Computed values

Cr3GaN [P-4m2] was studied in r²SCAN, where its D_calc equals 6.35 g/cc, its energy above the lowest-energy combination of other phases equals 45 meV atom⁻¹, its cohesive energy per atom equals 3.97 eV per atom and its density of states at the Fermi level equals 0.48 per eV per atom.
As measured, Ta (Im-3m) has a cohesive energy of 8.02 eV per atom (sublimation energy). As measured, Ta (cubic, Im-3m) has a density of 16.6 g/cm³. body-centered cubic tantalum (no spin) was studied in r²SCAN, where its D_calc equals 16.65 g/cc, its cohesive energy per atom equals 7.96 eV per atom and its density of states at the Fermi level equals 1.226 per eV per atom.
Within r²SCAN, Pr17Dy6LuO36 [P1] is found to have a D_calc of 6.76 g/cc and an energy above the lowest-energy combination of other phases of 7 meV atom⁻¹.
In the lab, Cu8GeS6 (Pmn21) shows a density of 5.28 g/cm³ (theoretical density from X-ray cell). Cu8GeS6 [Pmn2_1] was studied in r2SCAN+rVV10, where its D_calc equals 5.52 g/cc, its energy above the lowest-energy combination of other phases equals 69 meV atom⁻¹ and its cohesive energy per atom equals 3.95 eV per atom.
CsDyW2O8 [P2/c] was studied in r2SCAN+rVV10, where its D_calc equals 6.92 g/cc and its energy above the lowest-energy combination of other phases equals 12 meV atom⁻¹.
Within r²SCAN, La2Pd2O7 [Fd-3m] is found to have a D_calc of 6.90 g/cc, an energy above the lowest-energy combination of other phases of -33 meV atom⁻¹ and a cohesive energy per atom of 5.29 eV per atom.
Within r²SCAN, La6Sn3N2 [I4/mmm] is found to have a D_calc of 6.13 g/cc, an energy above the lowest-energy combination of other phases of -9 meV atom⁻¹, a cohesive energy per atom of 5.06 eV per atom and a density of states at the Fermi level of 0.14 per eV per atom.
Within r²SCAN, ZrNbN2 [R-3m] is found to have a D_calc of 7.76 g/cc, an energy above the lowest-energy combination of other phases of 108 meV atom⁻¹, a cohesive energy per atom of 6.95 eV per atom and a density of states at the Fermi level of 0.35 per eV per atom.
Measurements on LaP3O9 (amorphous) find a density of 3.26 g/cm³ (melt-quenched glass). lanthanum metaphosphate [C222_1] was studied in r2SCAN+rVV10, where its D_calc equals 3.49 g/cc, its energy above the lowest-energy combination of other phases equals -4 meV atom⁻¹ and its cohesive energy per atom equals 5.86 eV per atom.
CuCdAlTe3 [C222_1] was studied in r2SCAN+rVV10, where its D_calc equals 5.51 g/cc, its energy above the lowest-energy combination of other phases equals 13 meV atom⁻¹ and its cohesive energy per atom equals 3.20 eV per atom.
Within r²SCAN, ZrNbO4F [Cc] is found to have a D_calc of 4.95 g/cc, an energy above the lowest-energy combination of other phases of 31 meV atom⁻¹ and a cohesive energy per atom of 6.82 eV per atom.
Within r2SCAN+rVV10, Rb2HgO2 [I4/mmm] is found to have a D_calc of 5.67 g/cc, an energy above the lowest-energy combination of other phases of -237 meV atom⁻¹ and a cohesive energy per atom of 2.81 eV per atom.
Nb5S2 [I4/mmm] was studied in r2SCAN+D4, where its D_calc equals 7.28 g/cc, its energy above the lowest-energy combination of other phases equals 46 meV atom⁻¹ and its density of states at the Fermi level equals 0.68 per eV per atom.
Within r²SCAN, Ca4Ga3Ge [Pmm2] is found to have a D_calc of 3.55 g/cc, an energy above the lowest-energy combination of other phases of 22 meV atom⁻¹, a cohesive energy per atom of 3.20 eV per atom and a density of states at the Fermi level of 0.50 per eV per atom.
Within r²SCAN, Nd4PTe3 [Cmmm] is found to have a D_calc of 6.71 g/cc, an energy above the lowest-energy combination of other phases of 12 meV atom⁻¹ and a density of states at the Fermi level of 0.39 per eV per atom.
Sr16V12O39 [P1] was studied in r²SCAN, where its D_calc equals 5.28 g/cc, its energy above the lowest-energy combination of other phases equals -2 meV atom⁻¹ and its cohesive energy per atom equals 5.95 eV per atom.
Within r2SCAN+rVV10, LiZnCl3 [Cmc2_1] is found to have a D_calc of 2.79 g/cc, an energy above the lowest-energy combination of other phases of 8 meV atom⁻¹ and a cohesive energy per atom of 3.15 eV per atom.
GaIrO4 [Cmmm] was studied in r²SCAN, where its D_calc equals 8.69 g/cc, its energy above the lowest-energy combination of other phases equals 20 meV atom⁻¹, its cohesive energy per atom equals 4.88 eV per atom and its density of states at the Fermi level equals 0.02 per eV per atom.
Within r²SCAN, La2Mn3ZnGe4 [P-4m2] is found to have a D_calc of 6.73 g/cc, an energy above the lowest-energy combination of other phases of -3 meV atom⁻¹, a cohesive energy per atom of 4.08 eV per atom and a density of states at the Fermi level of 0.26 per eV per atom.
BaGaAlTe4 [P4/nbm] was studied in r2SCAN+rVV10, where its D_calc equals 5.06 g/cc, its energy above the lowest-energy combination of other phases equals 0 meV atom⁻¹ and its cohesive energy per atom equals 3.70 eV per atom.
FeB-type LaCu was studied in r²SCAN, where its D_calc equals 6.83 g/cc, its energy above the lowest-energy combination of other phases equals -9 meV atom⁻¹, its cohesive energy per atom equals 4.08 eV per atom and its density of states at the Fermi level equals 0.55 per eV per atom.
Within PBEsol, MgHg2 [I4/mmm] is found to have a D_calc of 11.16 g/cc, an energy above the lowest-energy combination of other phases of -16 meV atom⁻¹ and a density of states at the Fermi level of 0.25 per eV per atom.
Within r2SCAN+rVV10, lanthanum orthoantimonate [P2_1/c] is found to have a D_calc of 6.14 g/cc, an energy above the lowest-energy combination of other phases of 134 meV atom⁻¹ and a cohesive energy per atom of 5.54 eV per atom.
CaIn [I4/mmm] was studied in r2SCAN+rVV10, where its D_calc equals 4.63 g/cc, its energy above the lowest-energy combination of other phases equals -48 meV atom⁻¹, its cohesive energy per atom equals 3.02 eV per atom and its density of states at the Fermi level equals 0.38 per eV per atom.